Formula & Space group & System & Functional & Remark & Result \\
\hline
wurtzite polymorph of ZnO with Se substituting for 2.08 of every 100 anions & - & stress-free Zn48O47Se supercell, coherent polarization reversal via the layered hexagonal structure & DFT (PBEsol) & not checked against measurements & ΔEsw (switching barrier) 130.4 meV per formula unit; energy of the polarization-reversed state with respect to the starting state, for a fixed dopant arrangement 0.0 meV per formula unit; spontaneous polarisation along c, taken as half the switched charge 84.9 μC cm⁻² \\
aqueous GaCl2(H2O)-NHGa(OH)2(H2O) + OH⁻ reaction (Ga–N cleavage, GaN cluster model) & - & with 3 extra water molecules treated explicitly, 1 mol L⁻¹ etchant, via hydrolysis & ωB97M-V/C-PCM//B3LYP-D4 & this method missed its lab check; includes the metal's uptake of water; the metal may hold too few waters; forms with a further bridge, which can be much lower, were left out & G(reactant complex) − G(separated reactants) at 25 °C -79.1 kJ/mol; relative Gibbs free energy of the Ga–N cleavage TS at 25 °C (separated reactants = 0) -25.6 kJ/mol; Gibbs energy ΔG of the post-reactive complex relative to the reactants at infinite separation (25 °C) -87.8 kJ/mol \\
interstitial H in amorphous In-Ga-Sn oxide (In:Ga:Sn = 1:1:1) & - & mean over sites & hybrid DFT (HSE06) & a learned potential made the glass; not checked against measurements & minimum single-hop proton migration barrier to another O, q = +1 0.80 eV \\
in-diffusion of O at N-terminated ε-TaN(10-11) & - & from the most stable adsorbed state of O to its most stable absorbed state at depth ≤ 2.15 Å, at 1.2 atoms/nm² & RPBE + harmonic transition-state theory on rescaled rev-vdW-DF2 geometries and vibrations & not checked against measurements & rate constant at 200 °C expressed as log₁₀(k/s⁻¹) -17.0; rate constant at 300 °C expressed as log₁₀(k/s⁻¹) -11.8; rate constant at 400 °C expressed as log₁₀(k/s⁻¹) -8.2 \\
amorphous Ga-Zn-O with Ga:Zn = 5:1 & - & O atom (bonded to 3 Ga; 3.92 Å from the defect) at an O vacancy (charge +2; the missing O was bonded to 3 Ga; nearest metals Ga at 1.6 Å, Ga at 2.2 Å, Ga at 2.6 Å, Ga at 3.3 Å and Ga at 3.4 Å) & DFT (r2SCAN) & not checked against measurements; a learned potential made the glass; includes a lasting rearrangement of the glass; without the cell's charged background, about 0.2 eV higher per unit of positive charge; with the core hole its sign may differ & O 1s binding energy shift in the initial-state approximation, relative to the O mean in the pristine film -0.14 eV; O 1s BE shift (initial state only, same atom, defective minus pristine) -0.42 eV \\
α-quartz silicon dioxide & - & Li interstitial defect paired with a C-on-O substitution, charge 0, spin 1/2, about C1 symmetry, nucleus: O with 2 Si at 1.61 to 1.62 Å, 2.8 Å from the atom with the most spin & hybrid DFT (HSE06) & - & isotropic part of the ¹⁷O hyperfine tensor -3.60 MHz; anisotropic ¹⁷O hyperfine coupling constant b (A∥ = a + 2b) -4.89 MHz; ¹⁷O nuclear quadrupole coupling e²Qq/h -5.23 MHz; η 0.31; spin density integrated over the atom's Voronoi cell 0.027 electrons; Ns↑ − Ns↓ in the atom's PAW sphere 0.001 electrons \\
amorphous Al2O3 with 7.2 OH per nm² & - & C atom (bonded to 2 H, N and C; one of 8 alike) of intact adsorbed Hf(NEt2)4, coverage 0.45 per nm² & HSE06 ΔSCF on r2SCAN+rVV10 geometries & its lab check passed, but had no case like this; one small patch, and a learned potential made the glass; the surface is metastable, as it has a lower form; at best metastable, as a reacted form is lower & C 1s binding energy (referenced to the vacuum level of the adsorbate-free surface, calibrated to one measured line) 289.84 eV \\
In-Ga-Zn oxide (amorphous, 1:2:1 metal atomic ratio) & - & O atom (bonded to 1 In and 2 Ga; 3.13 Å from the defect) at an O vacancy (charge +2; the missing O was bonded to 1 In, 1 Ga and 1 Zn; nearest metals Zn at 2.4 Å, Ga at 2.8 Å, In at 2.9 Å, Ga at 3.1 Å and Ga at 3.2 Å) & LAK on r2SCAN geometries & such values missed their lab check; a learned potential made the glass & ¹⁷O quadrupole coupling C_Q (eQV_zz/h) 6.03 MHz \\
fourth transition structure for aqueous-phase cleavage of Zr-O in Zr(OH)3-OZr(OH)3 by HF2⁻ ion, as a cluster model of ZrO2 & - & 2 further explicit waters, etchant at 1 mol/L, a path on which the metal first binds the new group; at this point: Zr-O breaks & B3LYP-D4/C-PCM & - & Zr(central)–O(leaving) bond length 3.146 angstrom; magnitude of the imaginary vibrational frequency 97 cm⁻¹ \\
ZrSiO4 (zirconium orthosilicate) & I41/amd, tetragonal & F-on-O substitution, charge 0, spin 1/2, about Cs symmetry, nucleus: Zr with 8 O at 2.12 to 2.31 Å, 3.63 Å from the atom with the most spin & PBEsol on HSE06 geometries & this charge is never the stable one & spin density integrated over the atom's Voronoi cell 0.007 electrons \\
an O dangling bond (backed by one Si) with added OH near the interface of SiO2 on Si(001) (model 2) & - & 3.8 Å into the amorphous SiO2 from interface 2 & hybrid DFT (HSE06) & one site in one model; its depth differs with its charge; the site was built around H, so may be tight; a lower structure may be missing; not checked against measurements & passivation ΔE referenced to molecular O2 and H2, midgap Fermi level of Si, negative if exothermic -0.67 eV; E(products) − E(reactants) for passivation by H2O yielding 1/2 H2, with εF at silicon midgap 1.94 eV \\
a layer of atomic O on the Pt(111) surface & - & 14.8 O atoms/nm² & rev-vdW-DF2 & this method missed its lab check on pure metals; metastable, as a structure with a displaced host atom lies over 1 eV lower & E_ads per O atom vs. gas-phase H2O − H2, negative when exothermic 2.06 eV \\
clean Ru(0001) & - & band of the symmetric Ru-O stretch of OH bonded to three Ru (one mode per cell) at the reacting site after the step H2O → OH* + H* (H2O dissociates at a bond to H), cell covering 1.0 square nanometres & r2SCAN+rVV10 & not checked against measurements; the product may have lower forms & infrared band strength per cell for out-of-plane polarisation 2.2 km/mol \\
hydroxylated monoclinic HfO2(-111), with 2.3 terminal OH, 2.3 bridging OH and 2.3 H2O per nm² & - & Si atom (in Cl3Si; bonded to 3 Cl, and to 2 O of the surface) of reacted SiCl4 (split into Cl3Si (on Hf and O) and Cl (with no bond to the surface)), coverage 0.76 per nm² & r2SCAN on r2SCAN+rVV10 geometries & other products may be lower & ground-state Bader charge of Si 3.00 e; net Bader charge of the core-ionized silicon atom, core-hole charge included 2.58 e; number of electrons gained by the adsorbate on core-hole formation from Bader analysis, which overestimates the charge transfer 0.47 \\
freestanding (010)-oriented Hf0.5Zr0.5O2 thin film 6 cation layers thick, cut from the ferroelectric orthorhombic Pca2_1 phase & - & polar axis c, Hf and Zr in alternate planes, 2×1 cell, bare, doped with 1 Sr for Hf and 1 O vacancy per 53 Å² cell, dopants in the outermost cation layer & r2SCAN+rVV10 & not checked against measurements & E_sol vs. SrO (rock salt, consumed) and HfO2 (monoclinic, released) -1.302 eV per Sr; doping-induced change in the vacuum level difference (dopant-side surface minus opposite surface) -1.51 eV \\
monoclinic zirconium dioxide & P21/c, monoclinic & Ni-on-Zr substitution, charge -1, spin 1/2, about C1 symmetry, nucleus: O with 1 Ni at 1.87 Å and 2 Zr at 2.06 to 2.14 Å, 1.87 Å from the atom with the most spin & r2SCAN on HSE06 geometries & in a test radical the isotropic part was over 25% off the all-electron value & isotropic part of the ¹⁷O hyperfine tensor -3.31 MHz; anisotropic ¹⁷O hyperfine coupling constant b (A∥ = a + 2b) 4.58 MHz \\
Ta2AlC & P63/mmc, hexagonal & Zn-on-Ta substitution & RPBE on r2SCAN geometries & not checked against measurements & dissolution energy of Zn with elemental bulk Zn and Ta as reference states 2.61 eV \\
ordered Mg0.5Zn0.5Se & P-4m2, tetragonal & Gd-on-Zn substitution, atomically ordered alloy & r2SCAN+rVV10 & - & QTAIM charge of the Gd atom with the defect in the +1 charge state 1.85 e \\
amorphous Ga-Zn-O with Ga:Zn = 1:1 & - & O atom (bonded to 1 Ga and 2 Zn; 3.07 Å from the defect) at an O vacancy holding one H (charge -1; as H on metal; the missing O was bonded to 1 Ga and 2 Zn; nearest metals Ga at 1.7 Å, Zn at 2.0 Å, Zn at 2.3 Å, Zn at 2.8 Å and Ga at 3.6 Å) & DFT (r2SCAN) & such values missed their lab check; a learned potential made the glass; it may ionize in a larger cell; metals trap two of the electrons & ¹⁷O quadrupole coupling C_Q (eQV_zz/h) 3.63 MHz; quadrupole asymmetry parameter η 0.44 \\
wurtzite gallium(III) nitride & P63mc, hexagonal & Sr-on-Ga substitution, charge +1, spin 1, about Cs symmetry, nucleus: Sr with 5 N at 2.30 to 3.00 Å, part of the defect, 2.34 Å from the atom with the most spin & r2SCAN on HSE06 geometries & the sign means little, as η is near 1 & electric quadrupole coupling constant of strontium-87 46.8 MHz \\
(111)-oriented BaF2 surface & - & ligand transfer F* + BCl3 → Cl* + BFCl2, which hands Cl to a top Ba atom (originally bonded to 7 F), simulation cell with a 1.48 nm² cross-section parallel to the surface & r2SCAN+rVV10 & not checked against measurements & ΔE of the deepest bound state found vs. the separated reactants -2.44 eV; ΔE_rxn from the most strongly bound state found to the separated products 1.55 eV \\
amorphous In-Ga-Zn oxide (In:Ga:Zn = 1:4:1) & - & Ga atom (bonded to 5 O at 1.88 to 1.98 Å), defect-free, quenched sample 4 & DFT (r2SCAN) & such values missed their lab check; a learned potential made the glass; the sign means little, as η is near 1 & ⁷¹Ga quadrupole coupling C_Q (eQV_zz/h) 14.8 MHz; quadrupole asymmetry parameter η 0.99 \\
clean InN(0001) surface with indium adatoms in a (2×2) arrangement & - & reaction Ga(C2H5)3(g) → Ga(C2H5)2* + C2H5* (dissociative adsorption; Ga(C2H5)2 goes to the In adatom and C2H5 to the In rest atom) at an adatom and the nearest rest atom (bare In and bare In), cell cross-section 1.30 nm² parallel to the surface & rev-vdW-DF2//r2SCAN+rVV10 & not checked against measurements; its electronic state is in doubt & pre-reaction adsorption energy, negative when bound -1.08 eV; E_rxn (product vs. separated reactants) -1.15 eV \\
silicon vacancy close to the interface between a SiO2 overlayer and 4H-SiC(1-100) & - & interface 1, 2.8 Å deep in SiC (4H polytype), site with C coordination number 4 & DFT (r2SCAN) & one site in one model; the defect moves or rebonds away from this site; the same calculation in HSE06 missed its lab check & effective Hubbard correlation energy U of the defect at charge +1 0.88 eV; effective Hubbard correlation energy U of the defect at charge 0 -0.59 eV; effective Hubbard correlation energy U of the defect at charge -1 0.81 eV \\